Calculated properties

orthorhombic InAgTeS (I2₁2₁2₁, No. 24) by MS2 (remark: doubtful: it includes the strain energy of another functional's geometry) -> formation energy from the elements -0.30 eV/atom
hexagonal Cr₄SiC₂P (P6̄m2, No. 187), lattice parameters set to Nb₄SiC₂P values by DFT-r2SCAN -> mean nearest-neighbor separation 2.297 Å, average nearest-neighbor distance at the 3-coordinate Cr site 2.192 Å